Within r²SCAN+rVV10, monoclinic CrV$_3$Zr$_4$Ge$_4$ (C2/m, #12) (remark: doubtful: the cell and its end members may not have kept one structure) is found to have an energy relative to the composition-weighted average of ZrVGe and ZrCrGe in their I4/mmm forms of -12.76 meV atom⁻¹.